Computed values

PBE0-D3(BJ)/SMD//B3LYP-D4 run on aqueous cleavage of the Si-O bond of Si(CH3)2(CH2OC(O)(C(CH3)(=CH2)))-OCH2CH3 by OH⁻, plus 3 explicit H2O, etchant conc. 1 M, proceeding associatively (remark: this method missed its lab check; the change with temperature is unreliable) finished: log10(k_Eyring/s⁻¹) per bond at 80 °C with 1 mol/L etchant = 1.6
r2SCAN-D4//ωB97X-D3(BJ) run on gas-phase protolysis TiCpCl3 + CH3OH → Ti(CH3O)CpCl2 + HCl (remark: the same calculation in ωB97M-V missed its lab check on activation energies) finished: activation enthalpy at 298 K relative to the separated reactants on the singlet surface = 20.9 kJ/mol
HSE06-D3//r2SCAN+rVV10 run on Me2S adsorbed on α-cristobalite SiO2(101) with 4.9 single silanols per nm², coverage 0.61 × 10¹⁴ cm⁻², molecular state (remark: the same calculation in r2SCAN+rVV10 missed its lab check) finished: adsorption energy, defined as E(adsorbate/surface) − E(surface) − E(free adsorbate) = -0.68 eV
DFT-HSE06 run on hexagonal gallium mononitride, substitutional silicon impurity at the nitrogen site, M_tot = 0 μ_B at q = +5, M_tot = 1 μ_B at q = +4 (remark: it has rearranged away from the named sites; one charge is never the lowest (negative U); the same atoms are lower as another defect; an unsure charge correction) finished: mass-weighted lattice relaxation ΔQ between the +5 and +4 charge states = 5.81 amu^½ Å, largest atomic displacement between the +5 and +4 charge states = 0.56 Å